Computed values

Within HSE06, HfWTi2Si4 (Pmm2) is found to have a bulk modulus K of 163 GPa.

MgNbCu2 (Fm-3m, no. 225) was studied in HSE06 (remark: without LO-TO splitting), where its highest optical phonon frequency at Γ equals 295 1/cm.

Within PBEsol, Ta4Pt5Pd (P4/mmm, no. 123) is found to have a mean atomic volume of 15.7 Å³ per atom.

Within r²SCAN+D3(BJ), C2H2N2S (Pnma, no. 62) (at 8 GPa) (remark: without LO-TO splitting) is found to have a highest optical phonon frequency at Γ of 3577 1/cm.